First-principles data

## wurtzite Al0.67Sc0.33N with Ga on 8.33% of the cation sites, (0001) film at +2% biaxial strain, one quasi-random Al28Sc16Ga4N48 cell
r²SCAN results
remark: the same calculation in r2SCAN+rVV10 missed its lab check
optical permittivity perpendicular to c: 5.10
optical permittivity along c: 5.37

## (Mg, Zr)-codoped w-AlN with Mg on 16.7% and Zr on 16.7% of cation sites, (0001) thin film under -2% biaxial strain, one quasirandom Al₃₂Mg₈Zr₈N₄₈ supercell
DFT-LDA results
remark: the same calculation in r2SCAN+rVV10 missed its lab check
optical permittivity perpendicular to c: 5.33
optical permittivity along c: 5.57

## wurtzite AlN with Sc on 16.7% of the cation sites, (0001) film at +1% biaxial strain, one quasi-random Al40Sc8N48 cell
r²SCAN results
remark: the same calculation in r2SCAN+rVV10 missed its lab check
optical permittivity perpendicular to c: 4.60
optical permittivity along c: 4.81

## (Zn, Si)-codoped w-Al₀.₆₇Sc₀.₃₃N with Zn on 4.17% and Si on 4.17% of cation sites, 0 GPa, Al₂₈Sc₁₆Si₂Zn₂N₄₈ quasirandom supercell, single configuration
DFT-LDA results
remark: the same calculation in r2SCAN+rVV10 missed its lab check
optical permittivity perpendicular to c: 5.45
optical permittivity along c: 5.76

## w-ZnO:Cd with Cd at 25% of cation sites, (0001) thin film under +2% biaxial strain, one quasirandom Zn₃₆Cd₁₂O₄₈ supercell
GGA-PBEsol results
remark: the same calculation in r2SCAN+rVV10 missed its lab check; the gap is narrow, which makes responses unsure
optical permittivity perpendicular to c: 6.73
optical permittivity along c: 6.38

## wurtzite Al0.67Sc0.33N with Y on 16.7% of the cation sites, (0001) film at +2% biaxial strain, one quasi-random Al24Sc16Y8N48 cell
DFT-LDA results
remark: the same calculation in r2SCAN+rVV10 missed its lab check
optical permittivity perpendicular to c: 5.97
optical permittivity along c: 6.40

## hexagonal wurtzite Al₀.₆₇Sc₀.₃₃N having Zn on 12.5% of its cation sites and compensating vacancies on 4.17% of its N sites, 0 GPa, Al₂₆Sc₁₆Zn₆N₄₆ quasirandom supercell, single configuration
r2SCAN+rVV10 results
remark: this method missed its lab check
optical permittivity perpendicular to c: 5.27
optical permittivity along c: 5.63

## wurtzite AlN with Ca on 16.7% of the cation sites and Si on 16.7% of the cation sites, (0001) film at +3% biaxial strain, one quasi-random Al32Ca8Si8N48 cell
DFT-LDA results
remark: the same calculation in r2SCAN+rVV10 missed its lab check
optical permittivity perpendicular to c: 4.90
optical permittivity along c: 4.97

## Si-doped wurtzite Al₀.₇₅Sc₀.₂₅N with Si on 6.25% of cation sites and charge-compensating vacancies on 2.08% of cation sites, (0001) thin film under +2% biaxial strain, one quasirandom Al₃₂Sc₁₂Si₃N₄₈ supercell
r²SCAN results
remark: the same calculation in r2SCAN+rVV10 missed its lab check
optical permittivity perpendicular to c: 4.82
optical permittivity along c: 5.04

## (Ca, Zr)-codoped w-GaN with Ca on 16.7% and Zr on 16.7% of cation sites, 0 GPa, Ga₃₂Ca₈Zr₈N₄₈ quasirandom supercell, single configuration
r²SCAN results
remark: the same calculation in r2SCAN+rVV10 missed its lab check
optical permittivity perpendicular to c: 5.93
optical permittivity along c: 6.03

## w-GaN:Gd with Gd at 33.3% of cation sites, (0001) thin film under +3% biaxial strain, one quasirandom Ga₃₂Gd₁₆N₄₈ supercell
GGA-PBEsol results
remark: the same calculation in r2SCAN+rVV10 missed its lab check
optical permittivity perpendicular to c: 7.02
optical permittivity along c: 7.05

## w-GaN:Lu with Lu at 25% of cation sites, 0 GPa, Ga₃₆Lu₁₂N₄₈ quasirandom supercell, single configuration
HSE results
remark: the same calculation in r2SCAN+rVV10 missed its lab check
optical permittivity perpendicular to c: 5.36
optical permittivity along c: 5.48